crystal  space group  system  theory  remark  result
Ir  Fm-3m  isolated 1.73 nm thick (100) slab, 9 monolayers, 300 K, transport along [011]  r2SCAN  not checked against measurements  conductance per unit width in the ballistic limit (Fermi energy shifted by -0.2 eV) 36.0 G₀/nm; conductance per unit width in the ballistic limit (Fermi energy shifted by -0.1 eV) 34.4 G₀/nm; conductance per unit width in the ballistic limit (Fermi energy shifted by +0.1 eV) 38.2 G₀/nm; conductance per unit width in the ballistic limit (Fermi energy shifted by +0.2 eV) 38.6 G₀/nm
Al$_{3}$Sc  Pm-3m  isolated 1.02 nm thick (100) slab, 5 atomic layers, Al-terminated on both sides, ordered F adlayer of 6 atoms/nm² on the top surface, T = 300 K, transport along [010]  RPBE on rescaled r²SCAN geometries  not checked against measurements  conductance per unit width in the ballistic limit (Fermi energy shifted by -0.2 eV) 6.21 G₀/nm; conductance per unit width in the ballistic limit (Fermi energy shifted by -0.1 eV) 5.77 G₀/nm; conductance per unit width in the ballistic limit (Fermi energy shifted by +0.1 eV) 5.23 G₀/nm; conductance per unit width in the ballistic limit (Fermi energy shifted by +0.2 eV) 6.13 G₀/nm
Ru  P6$_{3}$/mmc  isolated 0.64 nm thick (0001) slab, 3-atomic-layer slab, ordered Cl adsorption on the top side at a coverage of 7.9 × 10¹⁴ atoms/cm², conduction along [1-100] at 300 K  RPBE on rescaled r²SCAN geometries  not checked against measurements; the adsorbed atoms are so close that they probably repel and overlap  ballistic-limit G/W 11.8 G₀/nm; ballistic conductance normalised to cross-sectional area 1.42 ×10¹⁵ S/m²; specific ballistic conductance (G/A) divided by its bulk value 1.03; ratio of electrical conductivity to that of the bulk for a common constant relaxation time 0.877; ballistic conductance relative to the clean film along the same crystal direction 0.904
RuAl  Pm-3m  free-standing 0.45 nm thick (100) film, 3 atomic layers, both faces Al-terminated, 300 K, current along [010]  PBEsol + non-self-consistent spin-orbit coupling on rescaled r²SCAN geometries  not checked against measurements; run without spin, though it may be magnetic  conductance per unit width in the ballistic limit (Fermi energy shifted by -0.2 eV) 2.73 G₀/nm; conductance per unit width in the ballistic limit (Fermi energy shifted by -0.1 eV) 3.20 G₀/nm; conductance per unit width in the ballistic limit (Fermi energy shifted by +0.1 eV) 5.01 G₀/nm; conductance per unit width in the ballistic limit (Fermi energy shifted by +0.2 eV) 5.11 G₀/nm
NiAl  Pm-3m  isolated 1.07 nm thick (111) slab, 13 atomic layers, Al-terminated on both sides, T = 300 K, transport along [1-21]  r2SCAN  not checked against measurements  ballistic-limit G/W 9.41 G₀/nm; ballistic conductance normalised to cross-sectional area 0.679 ×10¹⁵ S/m²; specific ballistic conductance (G/A) divided by its bulk value 0.648; ratio of electrical conductivity to that of the bulk for a common constant relaxation time 0.675
MoP  P-6m2  free-standing 0.65 nm thick (11-20) film, 4 atomic layers, 300 K, current along [1-100]  RPBE on rescaled r²SCAN geometries  not checked against measurements  ballistic-limit G/W 3.04 G₀/nm; ballistic conductance normalised to cross-sectional area 0.362 ×10¹⁵ S/m²; specific ballistic conductance (G/A) divided by its bulk value 0.606; ratio of electrical conductivity to that of the bulk for a common constant relaxation time 0.218
CoSi$_{2}$  Fm-3m  isolated 1.53 nm thick (111) slab, 15-atomic-layer slab, both surfaces Si-terminated, unrelaxed spacing of 0.77 Å to the subsurface Co layer, T = 300 K, transport along [1-21]  PBEsol on rescaled r²SCAN geometries  not checked against measurements  conductance per unit width in the ballistic limit (Fermi energy shifted by -0.2 eV) 16.8 G₀/nm; conductance per unit width in the ballistic limit (Fermi energy shifted by -0.1 eV) 16.0 G₀/nm; conductance per unit width in the ballistic limit (Fermi energy shifted by +0.1 eV) 15.0 G₀/nm; conductance per unit width in the ballistic limit (Fermi energy shifted by +0.2 eV) 13.1 G₀/nm
TaP  I4$_{1}$md  isolated 0.43 nm thick (112) slab, asymmetric slab of 4 atomic layers, Ta-terminated top surface, T = 300 K, transport along [11-1]  r2SCAN  not checked against measurements  conductance per unit width in the ballistic limit (Fermi energy shifted by -0.2 eV) 2.86 G₀/nm; conductance per unit width in the ballistic limit (Fermi energy shifted by -0.1 eV) 0.922 G₀/nm; conductance per unit width in the ballistic limit (Fermi energy shifted by +0.1 eV) 1.07 G₀/nm; conductance per unit width in the ballistic limit (Fermi energy shifted by +0.2 eV) 2.33 G₀/nm
PtSi  Pnma  free-standing 0.84 nm thick (100) film, 12 atomic layers, both faces Si-terminated and cut 0.96 Å above the next Pt layer, 300 K, current along [010]  RPBE on rescaled r²SCAN geometries  not checked against measurements  ballistic-limit G/W 5.70 G₀/nm; ballistic conductance normalised to cross-sectional area 0.519 ×10¹⁵ S/m²; specific ballistic conductance (G/A) divided by its bulk value 1.22; ratio of electrical conductivity to that of the bulk for a common constant relaxation time 1.23
Cu  Fm-3m  isolated 3.04 nm thick (100) slab, 17 monolayers, 300 K, transport along [011]  r2SCAN  not checked against measurements  conductance per unit width in the ballistic limit (Fermi energy shifted by -0.2 eV) 43.8 G₀/nm; conductance per unit width in the ballistic limit (Fermi energy shifted by -0.1 eV) 44.5 G₀/nm; conductance per unit width in the ballistic limit (Fermi energy shifted by +0.1 eV) 46.5 G₀/nm; conductance per unit width in the ballistic limit (Fermi energy shifted by +0.2 eV) 46.7 G₀/nm
Rh  Fm-3m  isolated 1.1 nm thick (111) slab, 5-atomic-layer slab, ordered F adsorption on the top side at a coverage of 8 × 10¹⁴ atoms/cm², conduction along [10-1] at 300 K  RPBE on rescaled r²SCAN geometries  not checked against measurements  ballistic-limit G/W 21.0 G₀/nm; ballistic conductance normalised to cross-sectional area 1.46 ×10¹⁵ S/m²; specific ballistic conductance (G/A) divided by its bulk value 0.647; ratio of electrical conductivity to that of the bulk for a common constant relaxation time 0.457
NiSi  Pnma  isolated 1.28 nm thick (100) slab, 20-atomic-layer slab, both surfaces Si-terminated, unrelaxed spacing of 0.87 Å to the subsurface Ni layer, T = 300 K, transport along [001]  PBEsol on rescaled r²SCAN geometries  not checked against measurements  conductance per unit width in the ballistic limit (Fermi energy shifted by -0.2 eV) 6.42 G₀/nm; conductance per unit width in the ballistic limit (Fermi energy shifted by -0.1 eV) 6.95 G₀/nm; conductance per unit width in the ballistic limit (Fermi energy shifted by +0.1 eV) 5.55 G₀/nm; conductance per unit width in the ballistic limit (Fermi energy shifted by +0.2 eV) 5.53 G₀/nm
TiAl  P4/mmm  isolated 1.02 nm thick (001) slab, indices of the four-atom cell, 5 atomic layers, both faces Al-terminated, 300 K, current along [1-10]  r2SCAN  not checked against measurements  conductance per unit width in the ballistic limit (Fermi energy shifted by -0.2 eV) 10.3 G₀/nm; conductance per unit width in the ballistic limit (Fermi energy shifted by -0.1 eV) 10.3 G₀/nm; conductance per unit width in the ballistic limit (Fermi energy shifted by +0.1 eV) 6.37 G₀/nm; conductance per unit width in the ballistic limit (Fermi energy shifted by +0.2 eV) 4.81 G₀/nm
TiN  Fm-3m  isolated 0.42 nm thick (100) slab, 2 monolayers, 300 K, transport along [011]  PBEsol on rescaled r²SCAN geometries  not checked against measurements  ballistic-limit G/W 7.47 G₀/nm; ballistic conductance normalised to cross-sectional area 1.38 ×10¹⁵ S/m²; specific ballistic conductance (G/A) divided by its bulk value 1.08; ratio of electrical conductivity to that of the bulk for a common constant relaxation time 0.919
Ag  Fm-3m  isolated 0.24 nm thick (111) slab, 1 ML, T = 300 K, I ∥ [10-1]  PBEsol on rescaled r²SCAN geometries  not checked against measurements  ballistic-limit G/W 3.08 G₀/nm; ballistic conductance normalised to cross-sectional area 1.02 ×10¹⁵ S/m²; specific ballistic conductance (G/A) divided by its bulk value 1.10; ratio of electrical conductivity to that of the bulk for a common constant relaxation time 1.17
TaAs  I4$_{1}$md  isolated 1.72 nm thick (100) slab, 10 monolayers, 300 K, transport along [001]  PBEsol on rescaled r²SCAN geometries  not checked against measurements  ballistic-limit G/W 1.65 G₀/nm; ballistic conductance normalised to cross-sectional area 0.0746 ×10¹⁵ S/m²; specific ballistic conductance (G/A) divided by its bulk value 3.91; ratio of electrical conductivity to that of the bulk for a common constant relaxation time 1.75